Simulation summary

We ran r²SCAN on YCuSi (P-6m2) (element: Cu) and found that its Eb of the most loosely bound Cu atom is 1.58 eV, its volume occupied by the most loosely bound copper atom is 3.7 Å³ and its net magnetic moment of the cell with one Cu atom removed relative to the pristine cell is 0.00 μB.